DFT results

formula, space group, case, method, remark, result, expt.
tetragonal carbon disulfide, P42/mnm, -, r2SCAN+D3(BJ), doubtful, electron band mass 1.51 m_0, -
L12 Pt3Sn, -, "+2% uniaxial deformation along [111], cell otherwise fixed", vdW-DF-cx, -, DOS near EF (about ±0.2 eV) 0.315 states/eV per atom; mean magnitude of the group velocity on the Fermi surface 2.916 10⁵ m/s; E_strain 6.482 meV per atom; uniaxial stress (tension positive) 6.148 GPa, -
Fe4Rh, I4/m, -, r2SCAN-L, -, magnetic moment per atom 2.30 μ_B/atom, Fe0.8Rh0.2 (alloy): saturation moment per atom 2.42 μB
monoclinic AsCo3P2Sc6, C2, under 5 GPa pressure, DFT-PBEsol, -, DOS near EF (about ±0.4 eV) 0.684 states/eV per atom, -
cubic GeMg3O, Pm-3m, -, DFT-PBEsol, -, lowest zone-centre optic mode frequency (negative when imaginary) 155.6 1/cm, -
AgSnGaF6, P3, "+1.5% biaxial strain in the (0001) plane, other dimensions held", DFT-HSE06, -, computed band gap 5.04 eV, -
monoclinic Cu5O12V4, C2/c, -, DFT-r2SCAN, -, computed band gap 0.00 eV, -
Na2ScBiSe2S2, P2/m, -, PET-MAD-S 1.6 (machine-learned potential), -, volume 23.6 Å³ per atom, -
Mn6SSeTe4, P3m1, -, DFT-r2SCAN, -, max. atomic spin moment ms 4.521 μ_B, -
rhombohedral Co2In2Ni, R3m, -, DFT-r2SCAN, -, mass density 9.071 g cm⁻³; average nearest-neighbour interatomic distance 2.584 Å; a-axis length 4.312 Å; c 13.85 Å; In-site bond length averaged over the 14 nearest neighbours 2.867 Å, -
tetragonal Al2Co4MoTa, P4/mmm, biaxially strained by +1.5% in the (001) plane, MGGAC, -, computed band gap 0.00 eV, -
Au2InSeS2, Cc, -, vdW-DF-cx, doubtful: it includes the strain energy of another functional's geometry, E_f -0.18 eV per atom, -